{"formula": "AgRhCa₆Sr₂", "sg": "Fm3̄m", "xc": "DFT (r2SCAN)", "absorptive part ε2 of the interband dielectric function averaged from 800 to 2500 nm": 25}
{"formula": "AuPdNiTi", "sg": "I4̄m2", "xc": "DFT (r2SCAN)", "real part of the dielectric constant at a wavelength of 633 nm": 6.8, "dielectric loss factor ε″ at 633 nm wavelength": 29}
{"formula": "Bi₅Sc₆Sb", "sg": "C2/m", "xc": "r2SCAN+rVV10", "electronic DOS at the Fermi energy [per eV per atom]": 0.15}
{"formula": "BaGeTeO₆", "sg": "P312", "xc": "r2SCAN shifted to the HSE06 gap", "ordinary-ray index of refraction at a wavelength of 589 nm": 1.82, "refractive index nc at 589 nm": 1.80}
{"formula": "RuMn₃Nb₂", "sg": "P6₃/mmc", "xc": "DFT (r2SCAN)", "calculated bandgap [eV]": 0.00}
{"formula": "C₁₃H₁₄N₂O₄", "sg": "P2₁", "xc": "r2SCAN+rVV10", "bulk modulus K [GPa]": 15}
{"formula": "FeH3", "sg": "Pm-3m", "xc": "DFT (r2SCAN)", "unscreened Drude plasma energy [eV]": 5.35, "lowest plasmon frequency [eV]": 22.41, "plasmonic figure of merit −ε′/ε″ at 633 nm": 0.22, "fraction of incident sunlight absorbed by an opaque specimen [%]": 45, "fraction of daylight transmitted by a 10-nm-thick film [%]": 41, "absorptive part ε2 of the interband dielectric function averaged from 800 to 2500 nm": 23}
{"formula": "Sn₃Rh₂NiSc₃", "sg": "P6̄2m", "xc": "DFT (r2SCAN)", "Sc 3d orbital occupancy per atom": 1.8, "occupied Sc 3d band center relative to the Fermi level [eV]": -2.15, "Ni 3d orbital occupancy per atom": 8.9, "occupied Ni 3d band center relative to the Fermi level [eV]": -2.16, "Rh 4d orbital occupancy per atom": 8.5, "occupied Rh 4d band center relative to the Fermi level [eV]": -2.46}